DFT results

crystal, case, functional, remark, "standard deviation of the full EPR spectrum due to In, Ga and H hyperfine splittings [mT]", "residual In, Ga and H hyperfine-induced ESR width without the dominant nucleus (SD of the full spectrum about its centre) [mT]", normalized participation ratio of the spin density (~170-atom cell)
a-InGaZnO4 model prepared by cooling at 270 K/ps, "O vacancy (charge +1; the missing O was bonded to 1 In, 1 Ga and 2 Zn; nearest metals Ga at 1.9 Å, In at 2.2 Å, Zn at 2.4 Å, Zn at 2.6 Å and Ga at 3.4 Å)", HSE06 on r²SCAN geometries, not checked against measurements; a learned potential made the glass; this form is never the stable one in HSE06, 92.1, 40.2, 0.034